Computed values

1. CuNi3, (111) film, ≈8 Å thick, Cu → Co substitution at the outermost Cu sites: PBEsol magnetization M 0.68 Bohr magnetons per atom